Calculated properties

| Compound | Symmetry | Case | Functional | Remark | Computed band gap of the perfect crystal [eV] |
|---|---|---|---|---|---|
| GaP | F-43m | (111) intrinsic stacking fault, stretched by 3% perpendicular to the plane, with the work term for that constant stress included, periodic images 45 Å apart | TASK on r2SCAN geometries | not checked against measurements | 2.317 |
| CdS | P6_3mc | IDB*-type inversion domain boundary on the (10-10) plane, repeat distance 29 Å | r2SCAN | not checked against measurements | 1.640 |
| GaN | P6_3mc | IDB*-type inversion domain boundary on the (11-20) plane, repeat distance 30 Å | HSE06 on r2SCAN geometries | not checked against measurements | 3.214 |
| BAs | F-43m | coherent twin boundary with (111) as the twin plane, rotation-type twin, equibiaxial in-plane tensile strain of 2%, twin-to-twin separation 36 Å | r2SCAN | not checked against measurements | 1.294 |
| ZnS | P6_3mc | extrinsic (extra-plane) stacking fault on (0001), repeat distance 53 Å | HSE06 on r2SCAN geometries | - | 3.443 |
| SiC | P6_3mc | single Shockley stacking fault (1SSF) (3,1) on the (0001) plane, 4H polytype, Zhdanov notation read towards the Si face, fault repeat distance 50 Å | HSE06 on r2SCAN geometries | - | 3.139 |
| InP | F-43m | coherent twin boundary with (111) as the twin plane, rotation-type twin, equibiaxial in-plane tensile strain of 2%, twin-to-twin separation 34 Å | HSE06 on r2SCAN geometries | not checked against measurements | 1.043 |
| ZnSe | F-43m | (111) intrinsic stacking fault, stretched by 3% perpendicular to the plane, with the work term for that constant stress included, periodic images 47 Å apart | r2SCAN | not checked against measurements | 1.679 |
| GaAs | F-43m | coherent twin boundary with (111) as the twin plane, rotational twin, periodic images 36 Å apart | HSE06 on r2SCAN geometries | not checked against measurements | 1.354 |